Computed values

compound; symmetry; method; threshold energy for direct absorption of 1 per micrometer [eV]; computed E_onset − E_g [eV]; threshold energy for direct absorption of 10 per micrometer [eV]; direct contribution to the absorption coefficient at 589 nm [per μm]; maximum theoretical PV efficiency for a 0.5-micrometer-thick absorber (direct absorption only) [%]
monoclinic C4H6N4O; P2_1/c; r2SCAN+rVV10 shifted to the HSE06 gap; 5.05; 0.05; 5.18; 0.00; 0.0
Na2(BrO3)(ClO3); P21; r2SCAN shifted to the HSE06 gap; 6.54; 0.02; 6.57; 0.00; 0.0
KInPuCl5; P-1; r2SCAN+rVV10 shifted to the HSE06 gap; 3.56; 0.28; 5.97; 0.00; 0.9
orthorhombic Ca3CoAl4O10; Pca2_1; r2SCAN+U shifted to the HSE06 gap; 4.68; 0.72; 6.39; 0.00; 0.0